First-principles data

RhSrGeSi₂ (I4mm, no. 107) by BLYP => density of states within about 0.4 eV of the Fermi level 0.383 states/eV per atom